DFT results

Crystal  Symmetry  System  Functional  Lattice thermal conductivity in its best direction at 300 K by the Boltzmann equation in r2SCAN [W/(m K)]  Mean lattice thermal conductivity with one isotope of each element at 300 K by the Boltzmann equation in r2SCAN [W/(m K)]  Share of the heat-carrying phonons' scattering that is by four-phonon collisions at 300 K by the Boltzmann equation in r2SCAN [%]  Free path beyond which half of the heat is carried at 300 K by the Boltzmann equation in r2SCAN [nm]  Lattice thermal conductivity along a at 300 K by the Boltzmann equation in r2SCAN [W/(m K)]  Lattice thermal conductivity along b at 300 K by the Boltzmann equation in r2SCAN [W/(m K)]
Cs2Cd4ZnSnSe8  C2/c  temperature: 300  r²SCAN+rVV10  0.58  0.49  19.9  22.4  0.58  0.55